We ran MVS on GeCl2Br2 in C2/c (4.5 GPa) and found that its calculated minimum vertical band gap is 4.331 eV.
When LuScTl2Se4 in P2/m is calculated with HSE06, the calculated minimum vertical band gap is 1.601 eV.